{"compound": "corundum (Al2O3)", "system": "Ga substituting for Al adjacent to C substituting for Al, charge +2, spin 1/2, about C1 symmetry, nucleus: O with 3 Al at 1.77 to 1.87 Å, 2.74 Å from the atom with the most spin", "method": "PBEsol on HSE06 geometries", "isotropic ¹⁷O HFCC [MHz]": -2.76, "¹⁷O dipolar hyperfine coupling T (A∥ = a_iso + 2T) [MHz]": -6.73, "CQ(¹⁷O) [MHz]": 3.57, "atomic spin population (Voronoi partitioning) [electrons]": 0.041}
{"compound": "alpha-quartz GeO2", "space_group": "P3121", "system": "Hf on Ge's site next to Si on Ge's site, charge +1, spin 1/2, about C1 symmetry, nucleus: O with 1 Si at 1.61 Å and 1 Ge at 1.76 Å, 2.57 Å from the atom with the most spin", "method": "PBEsol on HSE06 geometries", "remark": "HSE06, which gave the structure, may spread the hole too far", "isotropic ¹⁷O HFCC [MHz]": -1.09, "¹⁷O dipolar hyperfine coupling T (A∥ = a_iso + 2T) [MHz]": -8.40, "CQ(¹⁷O) [MHz]": -5.48, "atomic spin population (Voronoi partitioning) [electrons]": 0.053}
{"compound": "ferroelectric orthorhombic HfO2", "system": "Zr substituting for Hf adjacent to Ta substituting for Hf, charge 0, spin 1/2, about C1 symmetry, nucleus: O with 3 Hf at 2.03 to 2.14 Å, 3.47 Å from the atom with the most spin", "method": "DFT-HSE06", "remark": "the electron may be partly the host's own", "isotropic ¹⁷O HFCC [MHz]": -5.96, "¹⁷O dipolar hyperfine coupling T (A∥ = a_iso + 2T) [MHz]": -0.93, "CQ(¹⁷O) [MHz]": 1.84, "ηQ": 0.54, "atomic spin population (Voronoi partitioning) [electrons]": 0.010, "s contribution to the site's PAW-sphere spin magnetisation [electrons]": 0.001}
{"compound": "m-ZrO2", "system": "Ti substituting for Zr adjacent to Sc substituting for Zr, charge 0, spin 1/2, about C1 symmetry, nucleus: O with 2 Zr at 2.18 to 2.26 Å and 1 Sc at 2.19 Å, with the most spin", "method": "DD-PBE0 on HSE06 geometries", "remark": "a lower, rearranged state exists", "isotropic ¹⁷O HFCC [MHz]": -40.4, "¹⁷O dipolar hyperfine coupling T (A∥ = a_iso + 2T) [MHz]": -118, "CQ(¹⁷O) [MHz]": -13.8, "atomic spin population (Voronoi partitioning) [electrons]": 0.792}